First-principles data

We ran r2SCAN on SrAu2ZnSi (I-4m2, No. 119) and found that its size of the Au NMR quadrupolar coupling CQ is 241 MHz and its position of the highest-frequency peak in the gold NQR spectrum is 132 MHz.

When CuAuO2 (C2/m, No. 12) is calculated with r2SCAN, the size of the Au NMR quadrupolar coupling CQ is 363 MHz and the position of the highest-frequency peak in the gold NQR spectrum is 185 MHz.

We ran r2SCAN on CaIr4B4 (P42/n, No. 86) and found that its size of the Ir NMR quadrupolar coupling CQ is 254 MHz and its position of the highest-frequency peak in the iridium NQR spectrum is 137 MHz.

When Zr2Ir2Zn (Immm, No. 71) is calculated with r2SCAN, the size of the Ir NMR quadrupolar coupling CQ is 572 MHz and the position of the highest-frequency peak in the iridium NQR spectrum is 319 MHz.

When SrAuF6 (C2/m, No. 12) is calculated with r2SCAN, the size of the Au NMR quadrupolar coupling CQ is 280 MHz and the position of the highest-frequency peak in the gold NQR spectrum is 144 MHz.

When SrIr3Ge2 (P6/mmm) is calculated with r2SCAN, the size of the Ir NMR quadrupolar coupling CQ is 201 MHz and the position of the highest-frequency peak in the iridium NQR spectrum is 102 MHz.

When MnPdAuZn (I-4m2) is calculated with r2SCAN, the size of the Au NMR quadrupolar coupling CQ is 30.5 MHz and the position of the highest-frequency peak in the gold NQR spectrum is 15.3 MHz.

We ran r2SCAN+rVV10 on Ni2IrSe6 (C2/m) and found that its size of the Ir NMR quadrupolar coupling CQ is 221 MHz and its position of the highest-frequency peak in the iridium NQR spectrum is 111 MHz.

When ZrIr (P21/m, No. 11) is calculated with r2SCAN, the size of the Ir NMR quadrupolar coupling CQ is 160 MHz and the position of the highest-frequency peak in the iridium NQR spectrum is 81.2 MHz.

We ran r2SCAN on Sc2IrPt (P4/mmm, No. 123) and found that its size of the Ir NMR quadrupolar coupling CQ is 145 MHz, its position of the highest-frequency peak in the iridium NQR spectrum is 72.3 MHz, its zz component of the Pt electric-field-gradient tensor in its principal axis system is 1.66 ×10²¹ V/m² and its asymmetry parameter of the electric field gradient at Pt is 0.00.

When KAuCO3 (Ibca, No. 73) is calculated with r2SCAN, the size of the Au NMR quadrupolar coupling CQ is 278 MHz, the position of the highest-frequency peak in the gold NQR spectrum is 143 MHz and the zz component of the C electric-field-gradient tensor in its principal axis system is 2.96 ×10²¹ V/m².

We ran r2SCAN on ZrIrPdZn (I-4m2, No. 119) and found that its size of the Ir NMR quadrupolar coupling CQ is 57.1 MHz and its position of the highest-frequency peak in the iridium NQR spectrum is 28.5 MHz.

We ran r2SCAN on SrIrAl2 (R-3m, No. 166) and found that its size of the Ir NMR quadrupolar coupling CQ is 234 MHz and its position of the highest-frequency peak in the iridium NQR spectrum is 117 MHz.

We ran r2SCAN+rVV10 on KAuCl4 (P21/c) and found that its size of the K NMR quadrupolar coupling CQ is 1.15 MHz and its position of the highest-frequency peak in the potassium NQR spectrum is 0.584 MHz.

When GeIrO4 (Cmmm, No. 65) is calculated with r2SCAN, the size of the Ir NMR quadrupolar coupling CQ is 394 MHz and the position of the highest-frequency peak in the iridium NQR spectrum is 200 MHz.

When Mn(SO4)2 (P-1, No. 2) is calculated with r2SCAN+U+rVV10, the size of the S NMR quadrupolar coupling CQ is 8.72 MHz and the position of the highest-frequency peak in the sulfur NQR spectrum is 4.43 MHz.